Cu<sub>3</sub>TaAs<sub>2</sub>I<sub>2</sub> (Cmm2) was studied in DFT-PBEsol, where its hole mass (harmonic mean over directions) equals 0.413 m_e.

Within DFT-PBE, WO3 (P1) (-2.25% biaxial strain in the (001) plane) (remark: doubtful) is found to have a hole mass (harmonic mean over directions) of 3.028 m_e.

ordered Hf<sub>0.25</sub>Zr<sub>0.75</sub>O<sub>2</sub> (Amm2) (+2.25% strain along [010], no Poisson relaxation) was studied in DFT-PBE (remark: doubtful), where its hole mass (harmonic mean over directions) equals 1.472 m_e.

Within DFT-r2SCAN, Sc2AlIn3N6 (C2/m) (+2.25% shear strain between [100] and [010]) is found to have a hole mass (harmonic mean over directions) of 0.510 m_e, an energy relative to the unstrained cell of 2.541 meV/atom and a shear stress of 3.123 GPa.

AgI (silver iodide) (Fm-3m) was studied in DFT-PBEsol, where its hole mass (harmonic mean over directions) equals 0.363 m_e.

Within PW91, BaCu<sub>2</sub>PI (I4mm) (remark: doubtful: the gap is so narrow that the bands may be inverted) is found to have a hole mass (harmonic mean over directions) of 0.458 m_e.

KScZr<sub>2</sub>O<sub>6</sub> (Amm2) was studied in DFT-r2SCAN, where its hole mass (harmonic mean over directions) equals 1.833 m_e.

Within DFT-PBE, ordered Cd<sub>0.5</sub>Zn<sub>0.5</sub>SnO<sub>3</sub> (R3) (54% unlike-species pairs, R3 ordering) is found to have a hole mass (harmonic mean over directions) of 1.276 m_e.

Within DFT-r2SCAN, Pt<sub>3</sub>ZnO<sub>6</sub> (Cmmm) (uniaxial strain ∥ [100]: +0.5%) (remark: doubtful) is found to have a hole mass (harmonic mean over directions) of 0.850 m_e.

perovskite rubidium manganese fluoride ((001) in-plane biaxial strain of -4.5%) was studied in DFT-PBEsol (remark: doubtful), where its hole mass (harmonic mean over directions) equals 2.325 m_e and its energy relative to the unstrained cell equals 30.70 meV/atom.

Within DFT (LDA), Li<sub>2</sub>GeS<sub>3</sub> (lithium metathiogermanate) (Cc) (remark: doubtful) is found to have a hole mass (harmonic mean over directions) of 0.767 m_e.

Within GFN1-xTB (tight binding), ordered W<sub>0.5</sub>Mo<sub>0.5</sub>S<sub>2</sub> (P-6m2) ((0001) in-plane biaxial strain of +1.5%) (remark: doubtful: it relaxed to a cell whose proportions differ from the given one's by over 8%) is found to have a hole mass (harmonic mean over directions) of 0.675 m_e, an energy relative to the unstrained cell of 5.069 meV/atom and a mean in-plane stress, positive in tension of 3.047 GPa.

Within TPSS, orthorhombic strontium hydride ((001) biaxial strain, ε<sub>∥</sub> = -3.6%, ε<sub>⊥</sub> = 0) is found to have a hole mass (harmonic mean over directions) of 2.425 m_e.

YAl<sub>4</sub>BN<sub>6</sub> (P3m1) was studied in DFT-PBEsol, where its hole mass (harmonic mean over directions) equals 0.734 m_e.

Within DFT-PBEsol, GeTi<sub>3</sub>O<sub>8</sub> (R3m) (remark: doubtful) is found to have a hole mass (harmonic mean over directions) of 1.293 m_e.

HfO<sub>2</sub> (hafnium oxide) (C2/m) ((100) in-plane biaxial strain of -0.8%) was studied in GLLB-SC (remark: doubtful), where its hole mass (harmonic mean over directions) equals 4.810 m_e.

ZrTi<sub>2</sub>GeO<sub>8</sub> (Cm) (strained +4.5% in shear between [100] and [010]) was studied in DFT (LDA) (remark: doubtful), where its hole mass (harmonic mean over directions) equals 2.532 m_e.

La<sub>2</sub>YScO<sub>6</sub> (Amm2) was studied in DFT-r2SCAN (remark: doubtful), where its hole mass (harmonic mean over directions) equals 1.237 m_e.

Ca<sub>2</sub>PH (P-6m2) (under 6 GPa) was studied in SCAN, where its hole mass (harmonic mean over directions) equals 1.154 m_e.

Within DFT-PBEsol, TaNbO<sub>5</sub> (P2/m) (remark: doubtful) is found to have a hole mass (harmonic mean over directions) of 4.059 m_e.

Within rVV10, ordered Sn<sub>0.5</sub>Ge<sub>0.5</sub>S<sub>0.25</sub>Se<sub>0.75</sub> (Pm) ((001) in-plane biaxial strain of +1.5%) is found to have a hole mass (harmonic mean over directions) of 0.674 m_e, an energy relative to the unstrained cell of 2.704 meV/atom and a mean in-plane stress, positive in tension of 1.054 GPa.

ZrSi<sub>4</sub>C<sub>5</sub> (R3m) was studied in DFT-PBE (remark: doubtful), where its hole mass (harmonic mean over directions) equals 0.803 m_e.

Within DFT-PBE, ordered W<sub>0.5</sub>Mo<sub>0.5</sub>O<sub>3</sub> (Pmm2) ((001) in-plane biaxial strain of -2.4%) (remark: doubtful: the gap is so narrow that the bands may be inverted) is found to have a hole mass (harmonic mean over directions) of 1.579 m_e.

Al5P4As (Imm2) (-3% uniaxial strain along [100], other dimensions held) was studied in DFT-r2SCAN, where its hole mass (harmonic mean over directions) equals 0.427 m_e, its energy relative to the unstrained cell equals 10.32 meV/atom and its uniaxial stress, positive in tension equals -5.257 GPa.

Within DFT-PBEsol, ordered ZnS<sub>0.1</sub>Se<sub>0.8</sub>Te<sub>0.1</sub> (Cm) ((001) in-plane biaxial strain of -1%) (remark: doubtful) is found to have a hole mass (harmonic mean over directions) of 0.265 m_e.

AsI3 (R-3) (+2% uniaxial strain along [1-100]) was studied in LAK, where its hole mass (harmonic mean over directions) equals 1.870 m_e.

Within GLLB-SC, pyrite-type RuS2 (Pa-3) (remark: doubtful) is found to have a hole mass (harmonic mean over directions) of 1.057 m_e.

TiSi2O6 (C222) (+1.5% biaxial strain in the (001) plane) was studied in DFT-PBEsol (remark: doubtful), where its hole mass (harmonic mean over directions) equals 2.306 m_e.

Bi<sub>3</sub>SbSTe<sub>5</sub> (P1) was studied in r2SCAN+D3(BJ), where its hole mass (harmonic mean over directions) equals 0.140 m_e.

SnCdSeTe (Pmm2) was studied in GLLB-SC, where its hole mass (harmonic mean over directions) equals 0.501 m_e.

CdP<sub>2</sub>SnS<sub>6</sub> (R-3) (100% unlike-species pairs, R-3 ordering) was studied in DFT (LDA), where its hole mass (harmonic mean over directions) equals 1.063 m_e.

Within WC, ordered InGa<sub>0.5</sub>Al<sub>0.5</sub>O<sub>3</sub> (R3) ((0001) biaxial strain, ε<sub>∥</sub> = +1.6%, ε<sub>⊥</sub> = 0) (remark: doubtful) is found to have a hole mass (harmonic mean over directions) of 2.167 m_e.